DFT results

When monoclinic Cs₃CrO₄ (C2) is calculated with r²SCAN+U, the volume is 23.7 Å³/atom.